First-principles data

Crystal & Method & Remark & Result \\
\hline
tetragonal CoPt(100)/rhombohedral SbI3(01-12) & r²SCAN+rVV10 with HSE06 band edges & this method failed a lab check: a barrier's change between two metals on one substrate & n-type SBH 0.777 eV; p-type SBH 1.41 eV \\
trigonal Sb2Te(0001)/rhombohedral KLaO2(10-14), coincidence cell 2 & r²SCAN+rVV10 with HSE06 band edges & this method failed a lab check: a barrier's change between two metals on one substrate & n-type SBH 3.88 eV; p-type SBH 1.25 eV \\
vertical WSeS/WSSe heterostructure of monolayers & HSE06 with r²SCAN's spin-orbit shift & - & calculated Eg(WSSe) 1.90 eV; calculated Eg(WSeS) 1.90 eV \\
fcc Rh(110)/cubic AlAs(110), coincidence cell 2 & r²SCAN+rVV10 with HSE06 band edges & this method failed a lab check: a barrier's change between two metals on one substrate & n-type SBH 0.963 eV; p-type SBH 1.02 eV \\